crystal	space group	functional	bulk modulus B [GPa]
monoclinic Zn2Ag4CaSr5	C2/m, no. 12	PET-OMAD-S (machine-learned potential)	31
CuSbTe	Pmn21	PET-OMat-S (machine-learned potential)	63
tetragonal Ta2Ge	I4/mcm, no. 140	r²SCAN	215
tetragonal AgAu4Ni	P4/mmm, no. 123	BEEF-vdW	113
Ca4Al3GaO10	C2/m	SevenNet-l3i5 (machine-learned potential)	122
monoclinic VTaMg4As6	Cm, no. 8	PET-OMAD-S (machine-learned potential)	51
tetragonal Ca6La3SrBaK	I4mm, no. 107	GGA-PBEsol	15
MgP2O6	P-31m	GGA-PBEsol	178
tetragonal MoMn2	I4/mmm, no. 139	PET-OMat-S (machine-learned potential)	165
ZnAl6SiN8	P-42m	GGA-PBEsol	201
orthorhombic ordered Zr2Sn0.5Ge0.5	Imma, no. 74	GGA-PBEsol	116
orthorhombic InZnLa2	Pmm2, no. 25	GGA-PBEsol	39
monoclinic Cu2MgGeTeSe3	Cm, no. 8	GGA-PBEsol	60
tetragonal ZnBeS2	P-4m2, no. 115	PBEsol+D3(BJ)	92
tetragonal CuRhYSi2	I-4m2, no. 119	GGA-PBEsol	146
Pb3HgSeTe3	Amm2	PET-OMAD-S (machine-learned potential)	26
ScCu2GaO4	P-3m1	GGA-PBEsol	154
monoclinic VTaW2C2	Cm, no. 8	PET-OMat-S (machine-learned potential)	255
cubic PdCaF6	Fm-3m, no. 225	GGA-PBEsol	61
Y3InN	Pm-3m	BEEF-vdW	86
tetragonal Co6NbHfSc4	I4/mmm, no. 139	SevenNet-0 (machine-learned potential)	128
tetragonal Pt2Hf	I4/mmm, no. 139	GGA-PBEsol	215
tetragonal AlPt2TiLa	I-4m2, no. 119	MACE-MPA-0 (machine-learned potential)	108
IrRhPt4Al4	C2/m	MACE-MPA-0 (machine-learned potential)	177